DFT results

gas-phase reaction IrClF5 + HCl → IrCl2F4 + HF; ωB97X-D3(BJ); Ir–Cl internuclear separation for the new bond in the first-listed product 2.20 angstrom; Ir-Cl Mayer BO (bond formed, product 1) 1.14; Hirshfeld stockholder charge on the first product's iridium atom 0.71 e; H–F internuclear separation for the new bond in the second-listed product 0.93 angstrom; H–F Mayer bond order in the second product (new bond) 0.97
gas-phase reaction IrCl3 + H2O2 → Ir(OOH)Cl2 + HCl; ωB97X-D3(BJ); distance between the Ir and Cl atoms of the reacting bond in the first reactant 2.18 angstrom; Ir-Cl Mayer BO (reacting bond, reactant 1) 1.14; q_Hirshfeld(Ir) in the first reactant 0.28 e; separation between the H and O atoms of the second reactant's reacting bond 0.97 angstrom; MBO of the reacting H–O bond in reactant 2 0.98